Computed values

TaNiS$_5$ [Cmcm, #63] / r2SCAN+rVV10 / bare intraband plasma frequency ħω_p 2.86 eV / minimum unscreened ħω_p over polarizations 0.81 eV / energy of the lowest-lying plasmon 6.61 eV / solar-weighted absorptance of an optically thick sample 54 % / daylight transmittance of a 10 nm film 34 % / width of the photon-energy range with hyperbolic dispersion 0.74 eV
ZrPd$_7$ [Fm$\bar{3}$m, #225] / r2SCAN meta-GGA / bare intraband plasma frequency ħω_p 4.59 eV / energy of the lowest-lying plasmon 8.49 eV / plasmonic quality factor −ε$_1$/ε$_2$ at 633 nm 0.14 / solar-weighted absorptance of an optically thick sample 36 % / daylight transmittance of a 10 nm film 21 % / ⟨ε$_2$^inter⟩ (800–2500 nm) 48
YCu$_2$Al [Fm$\bar{3}$m, #225] / r2SCAN meta-GGA / bare intraband plasma frequency ħω_p 4.98 eV / energy of the lowest-lying plasmon 13.90 eV / plasmonic quality factor −ε$_1$/ε$_2$ at 633 nm 0.06 / solar-weighted absorptance of an optically thick sample 44 % / daylight transmittance of a 10 nm film 31 % / ⟨ε$_2$^inter⟩ (800–2500 nm) 24
TiIrAu [C2/m] / r2SCAN meta-GGA / bare intraband plasma frequency ħω_p 3.69 eV / minimum unscreened ħω_p over polarizations 3.06 eV / energy of the lowest-lying plasmon 12.57 eV / solar-weighted absorptance of an optically thick sample 45 % / daylight transmittance of a 10 nm film 17 % / width of the photon-energy range with hyperbolic dispersion 0.00 eV
IrPtAl$_2$ [P4/mmm, #123] / r2SCAN meta-GGA / bare intraband plasma frequency ħω_p 6.18 eV / minimum unscreened ħω_p over polarizations 3.96 eV / energy of the lowest-lying plasmon 20.89 eV / plasmonic quality factor −ε$_1$/ε$_2$ at 633 nm 0.31 / solar-weighted absorptance of an optically thick sample 38 % / daylight transmittance of a 10 nm film 40 %
PdSbTe$_4$ [P2/m, #10] / r2SCAN+rVV10 / bare intraband plasma frequency ħω_p 5.12 eV / minimum unscreened ħω_p over polarizations 4.70 eV / energy of the lowest-lying plasmon 17.25 eV / plasmonic quality factor −ε$_1$/ε$_2$ at 633 nm 1.2 / solar-weighted absorptance of an optically thick sample 25 % / daylight transmittance of a 10 nm film 24 %
ScMoC$_2$ [P6$_3$/mmc, #194] / r2SCAN meta-GGA / bare intraband plasma frequency ħω_p 4.36 eV / minimum unscreened ħω_p over polarizations 3.05 eV / energy of the lowest-lying plasmon 16.01 eV / solar-weighted absorptance of an optically thick sample 52 % / daylight transmittance of a 10 nm film 28 % / width of the photon-energy range with hyperbolic dispersion 0.00 eV
V2FeNi [P4/mmm] / r2SCAN meta-GGA / bare intraband plasma frequency ħω_p 5.07 eV / minimum unscreened ħω_p over polarizations 4.91 eV / energy of the lowest-lying plasmon 15.45 eV / solar-weighted absorptance of an optically thick sample 40 % / daylight transmittance of a 10 nm film 22 % / width of the photon-energy range with hyperbolic dispersion 0.00 eV